Crystal & Space group & Method & Result \\
\hline
Bi3Sr2 & C2/m, monoclinic & MACE-MPA-0 (machine-learned potential) & highest zone-centre vibration of the computed cell 112.3 cm⁻¹ \\
Y4Te3Se4 & C2/m, monoclinic & r2SCAN & highest zone-centre vibration of the computed cell 208.1 cm⁻¹ \\
ordered Zn0.5Hg0.5Se & P-4m2, tetragonal & PBEsol & highest zone-centre vibration of the computed cell 202.4 cm⁻¹; energy of mixing from ZnSe and HgSe in the F-43m structure 16.68 meV/atom \\
ordered CrSn1.5Ge0.5 & Amm2, orthorhombic & r2SCAN & highest zone-centre vibration of the computed cell 262.1 cm⁻¹; energy of mixing from CrSn2 and CrGe2 in the I4/mmm structure 45.35 meV/atom \\